Simulation summary

Q: What does r²SCAN give for Zr₃Mn₃GaSn₄ in P6₃/mmc?
A: The elastic shear modulus is 66 GPa and the elastic modulus is 162 GPa.

Task: estimate the r²SCAN+rVV10 result for La₃AlO in Pm3̄m.
Answer: formation energy -1.49 eV/atom

Task: estimate the G₀W₀@r²SCAN (with r²SCAN's spin-orbit coupling added) result for Li2CdSiTe4 in I-42m.
Answer: calculated G0W0+SOC direct band gap 2.39 eV and calculated Eg,dir − Eg (G0W0+SOC) 0.00 eV

Q: What does r²SCAN give for Co6PdPt in P-6m2?
A: The maximum magnetic moment on an individual atom is 2.05 μ_B, the volume magnetization μ0M is 1.46 T, the abs((N_↑ − N_↓)/(N_↑ + N_↓)) at EF is 38 % and the lowest energy among non-FM spin configurations, referenced to FM is 97 meV per magnetic atom.

Q: What does r²SCAN give for BaVAg₆ in P2₁/m?
A: The maximum magnetic moment on an individual atom is 1.82 μ_B, the volume magnetization μ0M is 0.00 T and the abs((N_↑ − N_↓)/(N_↑ + N_↓)) at EF is 0.00 %.

Task: estimate the r²SCAN result for SrCrSnAs₂ in Pbcm (remark: the magnetic order is undecided).
Answer: maximum magnetic moment on an individual atom 3.06 μ_B, volume magnetization μ0M 0.29 T, abs((N_↑ − N_↓)/(N_↑ + N_↓)) at EF 43 % and lowest energy among non-FM spin configurations, referenced to FM 0.0 meV per magnetic atom

Task: estimate the r²SCAN result for a (101̄0) slab of Be₁₅Al₄O₂₁ in P31m.
Answer: surface energy σ 1.52 J/m2

Task: estimate the r²SCAN+rVV10 result for CdAlGeAs₃ in Pc.
Answer: mean atomic volume 24.2 Å³ per atom

Task: estimate the r²SCAN result for BeB₂CN₄ in I4̄2m.
Answer: mean atomic volume 6.0 Å³ per atom

Task: estimate the r²SCAN+rVV10 result for Y₅Pb₃ in P6₃/mcm.
Answer: bulk modulus B 65 GPa

Task: estimate the r²SCAN result for Mo₇C₂ in P2₁.
Answer: mean atomic volume 13.6 Å³ per atom

Task: estimate the r²SCAN result for CuAlSn2 in C2.
Answer: mean atomic volume 24.4 Å³ per atom

Q: What does r²SCAN give for Ti₄MnBi₂ in I4/mcm?
A: The elastic shear modulus is 54 GPa and the elastic modulus is 133 GPa.

Q: What does r²SCAN give for CaIn2 in Fd-3m?
A: The net magnetic moment μ is 0.00 μ_B/atom.

Task: estimate the r²SCAN result for Sc3AlCrN5 in Cm.
Answer: net magnetic moment μ 0.01 μ_B/atom

Task: estimate the r²SCAN+rVV10 result for Ti2SeS2 in Fddd.
Answer: formation energy -1.54 eV/atom

Task: estimate the r²SCAN with spin-orbit coupling, self-consistent result for TaFeSi in Pnma.
Answer: magnetic anisotropy energy density K calculated self-consistently with r²SCAN 2.45 MJ/m³ and MAE per magnetic atom (r2SCAN, self-consistent) 0.624 meV

Q: What does r²SCAN+rVV10 give for GeW2S6 in P-1?
A: The mean atomic volume is 22.3 Å³ per atom.

Task: estimate the r²SCAN+rVV10 result for Ca₃LaAs₃ in R3c.
Answer: bulk modulus B 52 GPa

Q: What does r²SCAN+rVV10 give for In₂SnO₂ in I4/mmm?
A: The crystallographic density Dx is 6.20 g/cm3, the formation energy with respect to competing phases is 45 meV/atom, the crystal binding energy relative to isolated atoms is 4.12 eV/atom and the DOS at the Fermi level is 0.06 per eV per atom.

Task: estimate the r²SCAN result for VFe₂Ni₉ in P3̄m1.
Answer: formation energy -0.12 eV/atom

Q: What does HSE06 give for NaCaOsReO₆ in P2₁?
A: The calculated direct gap Eg^dir is 1.18 eV, the crystallographic density Dx is 7.90 g/cm3 and the formation energy with respect to competing phases is 127 meV/atom.

Q: What does r²SCAN+rVV10 give for YPd3Se4 in Pm-3n?
A: The crystallographic density Dx is 7.13 g/cm3, the crystal binding energy relative to isolated atoms is 4.45 eV/atom and the DOS at the Fermi level is 0.386 per eV per atom.

Q: What does r²SCAN give for the (111) surface of Ni2GaAs in Pmn21 (no spin)?
A: The surface energy σ is 1.32 J/m2.

Q: What does r²SCAN give for CoNb₂N₃ in P6₃/mcm?
A: The bulk modulus B is 284 GPa.

Task: estimate the PBEsol+DMFT at 600 K with a fixed double counting, paramagnetic result for La₂Co₄Al in P6̄m2 (double counting: fixed, kelvin: 600).
Answer: energy gap from paramagnetic DMFT 0.0 eV, DMFT quasiparticle mass enhancement m*/mb 1.90, γ per formula unit (DMFT) 46.2 mJ/(mol K²), largest screened local moment along one axis from paramagnetic DMFT 0.80 μ_B and largest DMFT instantaneous local moment m_inst along the spin quantisation axis 1.62 μ_B

Q: What does r²SCAN give for HfMnNiZn₂Ge₄ in P3m1?
A: The net magnetic moment μ is 0.01 μ_B/atom.

Task: estimate the r²SCAN result for In₂O in P6₂22.
Answer: mean atomic volume 22.8 Å³ per atom

Task: estimate the r²SCAN result for Co2CrSi in Fm-3m.
Answer: calculated VBM–CBM gap 0.00 eV

Task: estimate the r²SCAN+U result for LiYCu2O4 in I4/mmm.
Answer: bulk modulus B 154 GPa

Q: What does G₀W₀@r²SCAN (with r²SCAN's spin-orbit coupling added) give for ilmenite NaBiO₃?
A: The calculated G0W0+SOC direct band gap is 3.19 eV and the calculated Eg,dir − Eg (G0W0+SOC) is 0.15 eV.

Q: What does r²SCAN+rVV10 give for NiBTe3 in I4/mmm?
A: The formation energy is 0.22 eV/atom.